With DD-PBE0 on HSE06 geometries, we obtain for the zirconium–gallium complex (Zr_Al–Ga_Al) in corundum (Al2O3) (charge 0, spin 1/2, about C1 symmetry, nucleus: Al with 6 O at 1.84 to 2.01 Å, 3.5 Å from the atom with the most spin) (remark: this charge is never the stable one) a ²⁷Al quadrupolar coupling constant of -6.10 MHz and a spin density integrated over the atom's Voronoi cell of 0.005 electrons.
With DD-PBE0 on HSE06 geometries, we obtain for the hydrogen–magnesium complex (H_i–Mg_Al) in wurtzite AlN (space group P6_3mc, No. 186) (charge +1, spin 1/2, about Cs symmetry, nucleus: Al with 4 N at 1.87 to 1.91 Å, 1.91 Å from the atom with the most spin) a ²⁷Al quadrupolar coupling constant of 5.09 MHz and a spin density integrated over the atom's Voronoi cell of -0.001 electrons.